Calculated properties

| compound | symmetry | system | theory | remark | result |
|---|---|---|---|---|---|
| eta-Cu2In | - | - | PBE | - | D(E) averaged from about 0.2 eV below to about 0.2 eV above E_F 0.187 states/eV per atom |
| LaNiO3 | R-3c | - | r2SCAN | - | D(E) averaged from about 0.2 eV below to about 0.2 eV above E_F 0.314 states/eV per atom |
| V2SnGe | Pmmm | at p = 8 GPa | BLYP | - | D(E) averaged from about 0.2 eV below to about 0.2 eV above E_F 0.817 states/eV per atom; mean Fermi velocity ⟨v_F⟩ 3.702 10⁵ m/s |
| Re3B | Cmcm | uniaxially strained by -2.4% along [100] | r2SCAN | - | D(E) averaged from about 0.2 eV below to about 0.2 eV above E_F 0.518 states/eV per atom |
| Bi2RuFeO6 | R3 | +1.2% biaxial strain parallel to (0001) | PBE | not the ground state | D(E) averaged from about 0.2 eV below to about 0.2 eV above E_F 0.694 states/eV per atom; largest atomic spin magnetic moment 3.463 Bohr magnetons; energy relative to the unstrained structure 2.611 meV atom⁻¹; mean in-plane normal stress in the tension-positive convention 2.655 GPa |
| Co3Ni4Cu | P3m1 | - | PBEsol | - | D(E) averaged from about 0.2 eV below to about 0.2 eV above E_F 1.132 states/eV per atom; DOS spin polarization near E_F -71.40 %; largest atomic spin magnetic moment 1.684 Bohr magnetons |
| SnP2 | P21/m | - | PBE+D3(BJ) | doubtful | D(E) averaged from about 0.2 eV below to about 0.2 eV above E_F 0.135 states/eV per atom |
| CuZnSSe | P3m1 | +1% biaxial strain in the (10-10) plane | WC | - | D(E) averaged from about 0.2 eV below to about 0.2 eV above E_F 0.487 states/eV per atom; mean Fermi velocity ⟨v_F⟩ 3.836 10⁵ m/s |
| ZrW2N3 | Immm | on the lattice of ZrTi2N3 | r2SCAN | - | D(E) averaged from about 0.2 eV below to about 0.2 eV above E_F 0.519 states/eV per atom |
| PbFe2SnO6 | P4/mmm | at p = 6 GPa | SCAN | - | D(E) averaged from about 0.2 eV below to about 0.2 eV above E_F 0.318 states/eV per atom; largest atomic spin magnetic moment 3.129 Bohr magnetons |
| PbTl2C2 | P-3m1 | - | LDA | - | D(E) averaged from about 0.2 eV below to about 0.2 eV above E_F 0.696 states/eV per atom |
| Pt3TeSe5 | P3m1 | +3% biaxial strain in the (0001) plane | MS2 | doubtful: the average over energy may be far from the value at the Fermi level itself, and can even change the other way | D(E) averaged from about 0.2 eV below to about 0.2 eV above E_F 0.244 states/eV per atom |
| Al2WMo | C2/m | +1% biaxial strain parallel to (001) | rev-vdW-DF2 | - | D(E) averaged from about 0.2 eV below to about 0.2 eV above E_F 0.515 states/eV per atom; mean Fermi velocity ⟨v_F⟩ 6.339 10⁵ m/s |
| Ti2Au3In3 | Amm2 | in the Hf2Au3In3 lattice | PBE | - | D(E) averaged from about 0.2 eV below to about 0.2 eV above E_F 0.680 states/eV per atom |
| Sr2RuTaO6 | P4/mmm | +0.8% biaxial strain parallel to (001) | PBEsol | - | D(E) averaged from about 0.2 eV below to about 0.2 eV above E_F 0.307 states/eV per atom; DOS spin polarization near E_F -20.83 %; largest atomic spin magnetic moment 0.724 Bohr magnetons; energy relative to the unstrained structure 2.087 meV atom⁻¹; mean in-plane normal stress in the tension-positive convention 3.551 GPa |
| InSn2N | P63/mmc | - | LDA+SOC | doubtful | D(E) averaged from about 0.2 eV below to about 0.2 eV above E_F 0.381 states/eV per atom |
| Ni2Cu2Al | I4/mmm | - | PBE | - | D(E) averaged from about 0.2 eV below to about 0.2 eV above E_F 0.465 states/eV per atom |
| Pd3Co3Si2Ge | Pm | - | optB88-vdW | - | D(E) averaged from about 0.2 eV below to about 0.2 eV above E_F 0.801 states/eV per atom; DOS spin polarization near E_F -42.20 %; largest atomic spin magnetic moment 0.958 Bohr magnetons |
| Ti2CN | P4/mmm | - | revPBE | - | D(E) averaged from about 0.2 eV below to about 0.2 eV above E_F 0.326 states/eV per atom; mean Fermi velocity ⟨v_F⟩ 5.857 10⁵ m/s |
| TiMoSe4 | P-6m2 | -0.75% uniaxial strain along [0001] | PBE+D3(BJ) | doubtful | D(E) averaged from about 0.2 eV below to about 0.2 eV above E_F 0.232 states/eV per atom |
| RbCuAlN2 | P-4m2 | - | LDA | - | D(E) averaged from about 0.2 eV below to about 0.2 eV above E_F 0.354 states/eV per atom; DOS spin polarization near E_F 32.97 %; largest atomic spin magnetic moment 0.306 Bohr magnetons |
| Si4C3Ge | Pmm2 | at p = 2 GPa | LDA | - | D(E) averaged from about 0.2 eV below to about 0.2 eV above E_F 0.119 states/eV per atom |
| Zr2Ti3N5 | C2/m | - | rVV10 | - | D(E) averaged from about 0.2 eV below to about 0.2 eV above E_F 0.423 states/eV per atom |
| InBSb2 | P-4m2 | uniaxially strained by +1.5% along [001] | PBE | doubtful | D(E) averaged from about 0.2 eV below to about 0.2 eV above E_F 0.110 states/eV per atom |
| ZrTe2 | - | two-dimensional (2D) nanosheet | r2SCAN | - | D(E) averaged from about 0.2 eV below to about 0.2 eV above E_F 0.224 states/eV per atom |
| ZnNiBi2 | P-3m1 | - | r2SCAN | - | D(E) averaged from about 0.2 eV below to about 0.2 eV above E_F 0.425 states/eV per atom; mean Fermi velocity ⟨v_F⟩ 6.285 10⁵ m/s |
| fluorite-type Al2Cu | - | +1% biaxial strain parallel to (111) | WC | - | D(E) averaged from about 0.2 eV below to about 0.2 eV above E_F 0.284 states/eV per atom; mean Fermi velocity ⟨v_F⟩ 11.26 10⁵ m/s |
| LiInOTe | Pmm2 | -2.25% (001) biaxial strain, out-of-plane dimension fixed | PBE | - | D(E) averaged from about 0.2 eV below to about 0.2 eV above E_F 0.255 states/eV per atom; mean Fermi velocity ⟨v_F⟩ 4.893 10⁵ m/s; energy relative to the unstrained structure 7.206 meV atom⁻¹; mean in-plane normal stress in the tension-positive convention -2.419 GPa |
| Fe2Co3Pd3 | P-4m2 | on the lattice of Fe2Co3Ni3 | PBE | - | D(E) averaged from about 0.2 eV below to about 0.2 eV above E_F 0.664 states/eV per atom; DOS spin polarization near E_F -48.46 %; largest atomic spin magnetic moment 2.895 Bohr magnetons |
| BaLi2 | P6/mmm | - | PBE+D3 | - | D(E) averaged from about 0.2 eV below to about 0.2 eV above E_F 0.697 states/eV per atom; mean Fermi velocity ⟨v_F⟩ 4.665 10⁵ m/s; polycrystalline shear modulus in the Voigt-Reuss-Hill approximation 6.17 GPa; isotropic Young's modulus in the Voigt–Reuss–Hill (VRH) scheme 15.28 GPa; second-order elastic constant C11 18.27 GPa; second-order elastic constant C12 6.30 GPa |
| SnSiGe2 | R3m | -1% biaxial strain parallel to (10-10) | PW91 | - | D(E) averaged from about 0.2 eV below to about 0.2 eV above E_F 0.035 states/eV per atom |
| NbWO4 | P-6m2 | +0.5% biaxial strain parallel to (0001) | r2SCAN+D3(BJ) | - | D(E) averaged from about 0.2 eV below to about 0.2 eV above E_F 0.420 states/eV per atom |